First-principles data

## monoclinic LaGaTe2 (P2_1/m, monoclinic)
DFT-HSE06 results
calculated direct band gap: 1.57 eV

## trigonal FeIrBr6 (P-31c, trigonal)
DFT-HSE06 results
calculated direct band gap: 1.96 eV